| Compound | Case | Functional | Remark | Result |
|---|---|---|---|---|
| β-Si₃N₄(0001), bare and reconstructed | recoil ejection of Si from the surface, kick along the outward normal to the Si atom, which has 3 Si-N bonds to the surface and lies 0.66 Å below the highest atom, 1.50 nm² cell at 0 K, one trajectory after a recoil of 17.81 eV, the departing fragment being the kicked atoms with any ligands that hung on them, less any that have broken away | r2SCAN molecular dynamics | - | magnetic moment within the departing fragment's atomic spheres at 4.96 fs 0.00 μ_B; magnetic moment within the departing fragment's atomic spheres at 10.27 fs 0.22 μ_B; magnetic moment within the departing fragment's atomic spheres at 14.92 fs 0.00 μ_B; magnetic moment within the departing fragment's atomic spheres at 20.92 fs 0.03 μ_B; magnetic moment within the departing fragment's atomic spheres at 27.77 fs 0.10 μ_B; magnetic moment within the departing fragment's atomic spheres at 34.46 fs 0.22 μ_B |
| amorphous HfO2 with 6.7 OH per nm², then modified (OH replaced by Cl: 1.7 per nm²) | recoil ejection of Hf from the surface, kick along the outward normal to the Hf atom, which has 6 Hf-O and 1 Hf-Cl bonds to the surface and lies 3.57 Å below the highest atom, 1.19 nm² cell at 0 K, one trajectory after a recoil of 12.68 eV, the departing fragment being the kicked atoms with any ligands that hung on them, less any that have broken away | r2SCAN molecular dynamics | may be off, as the trajectory didn't conserve energy well; a learned potential made the glass | magnetic moment within the departing fragment's atomic spheres at 293.36 fs 0.00 μ_B; magnetic moment within the departing fragment's atomic spheres at 351.57 fs 0.00 μ_B; magnetic moment within the departing fragment's atomic spheres at 439.08 fs 0.00 μ_B; magnetic moment within the departing fragment's atomic spheres at 550.73 fs 0.00 μ_B; magnetic moment within the departing fragment's atomic spheres at 613.55 fs 0.00 μ_B |
| a-SiO₂ surface with 4.1 Si-CH₃ moieties per nm² | recoil ejection of Si(CH3)2 from the surface, centre-of-mass kick of 15.83 eV on Si(CH₃)₂ along the outward normal, anchored by 2 Si-O bonds, Si 2.64 Å under the highest atom, 1.45 nm² cell, 0 K, one trajectory, fragment defined as the kicked atoms plus attached ligands, excluding any that came off | r2SCAN molecular dynamics | a learned potential made the glass | magnetic moment within the departing fragment's atomic spheres at 72.18 fs 0.00 μ_B; magnetic moment within the departing fragment's atomic spheres at 89.35 fs 0.10 μ_B; magnetic moment within the departing fragment's atomic spheres at 116.35 fs 0.00 μ_B; magnetic moment within the departing fragment's atomic spheres at 150.71 fs 0.00 μ_B; magnetic moment within the departing fragment's atomic spheres at 189.79 fs 0.00 μ_B; magnetic moment within the departing fragment's atomic spheres at 233.27 fs 0.00 μ_B |
| reconstructed OH-terminated a-Al₂O₃ surface | recoil ejection of Al(OH) from the surface, centre-of-mass kick of 17.14 eV on Al(OH) along the outward normal, anchored by 3 Al-O bonds, Al 1.63 Å under the highest atom, 1.11 nm² cell, 0 K, one trajectory, fragment defined as the kicked atoms plus attached ligands, excluding any that came off | r2SCAN molecular dynamics | a learned potential made the glass | magnetic moment within the departing fragment's atomic spheres at 6.26 fs 0.00 μ_B; magnetic moment within the departing fragment's atomic spheres at 12.77 fs 0.00 μ_B; magnetic moment within the departing fragment's atomic spheres at 19.71 fs 0.00 μ_B; magnetic moment within the departing fragment's atomic spheres at 28.73 fs 0.00 μ_B; magnetic moment within the departing fragment's atomic spheres at 40.56 fs 0.00 μ_B; magnetic moment within the departing fragment's atomic spheres at 58.51 fs 0.00 μ_B |
| clean Al(111) + 7.3 Br/nm² | recoil ejection of AlBr2 from the surface, centre-of-mass kick of 3.434 eV on AlBr₂ along the outward normal, anchored by 2 Al-Br bonds, Al 1.27 Å under the highest atom, 0.83 nm² cell, 0 K, one trajectory, fragment defined as the kicked atoms plus attached ligands, excluding any that came off | r2SCAN molecular dynamics | - | magnetic moment within the departing fragment's atomic spheres at 31.23 fs 0.00 μ_B; magnetic moment within the departing fragment's atomic spheres at 62.4 fs 0.00 μ_B; magnetic moment within the departing fragment's atomic spheres at 113.05 fs 0.00 μ_B |